When a Ga atom (bonded to 4 O; 2.64 Å from the defect) at interstitial H (charge -1; as a hydroxyl; nearest metals Ga at 2.5 Å, Ga at 2.5 Å, Ga at 2.6 Å, Ga at 2.6 Å and Ga at 3.0 Å) in amorphous InGaO_x (In/Ga = 1/5) is calculated with DFT-r2SCAN (remark: not checked against measurements; a learned potential made the glass; metals trap two of the electrons, and in HSE06 such forms are almost never as stable as charge +1; without the cell's charged background, about 0.2 eV higher per unit of positive charge; with the core hole its sign may differ), the initial-state Ga 1s binding-energy shift (relative to its element's mean in the defect-free film) is 0.01 eV and the initial-state Ga 1s binding-energy shift (relative to the same atom without the defect) is 0.13 eV.
We ran DFT-r2SCAN on a Ga atom (bonded to 5 O; 3.98 Å from the defect) at interstitial H (charge -1; as H on metal; nearest metals Ga at 1.7 Å, Zn at 1.8 Å, Ga at 2.7 Å, Ga at 3.1 Å and In at 3.2 Å) in a-InGaZnO (In:Ga:Zn = 2:3:1) (remark: not checked against measurements; a learned potential made the glass; usually not the lowest form at this charge; without the cell's charged background, about 0.2 eV higher per unit of positive charge; with the core hole its sign may differ) and found that its initial-state Ga 1s binding-energy shift (relative to its element's mean in the defect-free film) is -0.44 eV and its initial-state Ga 1s binding-energy shift (relative to the same atom without the defect) is 0.05 eV.
When a Ga atom (bonded to 4 O; 3.76 Å from the defect) at an O vacancy holding two H (charge 0; as two H on metals; the missing O was bonded to 3 Ga; nearest metals Ga at 1.8 Å, Ga at 1.9 Å, Ga at 2.0 Å, Ga at 2.8 Å and Ga at 3.2 Å) in amorphous Ga2O3 is calculated with DFT-r2SCAN (remark: not checked against measurements; a learned potential made the glass; with the core hole its sign may differ), the initial-state Ga 1s binding-energy shift (relative to its element's mean in the defect-free film) is 0.32 eV and the initial-state Ga 1s binding-energy shift (relative to the same atom without the defect) is 0.18 eV.
When a Ga atom (bonded to 5 O; 3.27 Å from the defect) (the higher in shift of 2 such) at an O vacancy (charge 0; the missing O was bonded to 3 Ga; nearest metals Ga at 1.5 Å, Ga at 1.5 Å, Ga at 2.4 Å, Ga at 2.9 Å and Ga at 3.3 Å) in amorphous Ga-Zn oxide (Ga:Zn = 5:1) is calculated with DFT-r2SCAN (remark: not checked against measurements; a learned potential made the glass; with the core hole its sign may differ), the initial-state Ga 1s binding-energy shift (relative to its element's mean in the defect-free film) is 0.15 eV and the initial-state Ga 1s binding-energy shift (relative to the same atom without the defect) is 0.09 eV.
We ran DFT-r2SCAN on a Ga atom (bonded to 4 O; 3.02 Å from the defect) at interstitial H (charge +1; as a hydroxyl; nearest metals Zn at 2.4 Å, Zn at 2.4 Å, Zn at 2.4 Å, Zn at 2.7 Å and Ga at 2.7 Å) in amorphous GaZnO_x (Ga/Zn = 1/1) (remark: not checked against measurements; a learned potential made the glass; without the cell's charged background, about 0.2 eV higher per unit of positive charge; with the core hole its sign may differ) and found that its initial-state Ga 1s binding-energy shift (relative to its element's mean in the defect-free film) is 0.14 eV and its initial-state Ga 1s binding-energy shift (relative to the same atom without the defect) is 0.02 eV.
When a Ga atom (neighbours O at 1.81, 1.89 and 1.92 Å; H at 1.54 Å; nearest metal Ga at 2.93 Å; 1.54 Å from the defect) at an O vacancy with two H 3.5 and 4.1 Å away (charge 0; as two H on metals; the missing O was bonded to 1 In and 2 Ga; the metals nearest to the vacant site are Ga at 2.0 Å, In at 2.0 Å, Ga at 2.3 Å, In at 3.0 Å and In at 3.5 Å) in amorphous InGaO_x (In/Ga = 1/2) is calculated with DFT-r2SCAN (remark: not checked against measurements; a learned potential made the glass; with the core hole its sign may differ), the initial-state Ga 1s binding-energy shift (relative to its element's mean in the defect-free film) is 0.00 eV and the initial-state Ga 1s binding-energy shift (relative to the same atom without the defect) is -0.20 eV.
When a Ga atom (bonded to 4 O; 3.49 Å from the defect) at an O vacancy (charge +2; the missing O was bonded to 1 In, 1 Ga and 1 Zn; nearest metals Ga at 2.2 Å, In at 2.5 Å, Zn at 2.6 Å, In at 3.1 Å and Ga at 3.5 Å) in a-InGaZnO (In:Ga:Zn = 3:2:1) is calculated with DFT-r2SCAN (remark: not checked against measurements; a learned potential made the glass; without the cell's charged background, about 0.2 eV higher per unit of positive charge; with the core hole its sign may differ), the initial-state Ga 1s binding-energy shift (relative to its element's mean in the defect-free film) is 0.53 eV and the initial-state Ga 1s binding-energy shift (relative to the same atom without the defect) is 0.28 eV.
We ran DFT-r2SCAN on a Ga atom (bonded to 5 O; 2.77 Å from the defect) (the higher in shift of 2 such) at interstitial H (charge +1; as a hydroxyl; nearest metals Ga at 2.3 Å, In at 2.6 Å, Ga at 2.8 Å, Ga at 2.8 Å and Ga at 2.9 Å) in a-InGaZnO (In:Ga:Zn = 1:2:1) (remark: not checked against measurements; a learned potential made the glass; without the cell's charged background, about 0.2 eV higher per unit of positive charge; with the core hole its sign may differ) and found that its initial-state Ga 1s binding-energy shift (relative to its element's mean in the defect-free film) is 0.42 eV and its initial-state Ga 1s binding-energy shift (relative to the same atom without the defect) is 0.16 eV.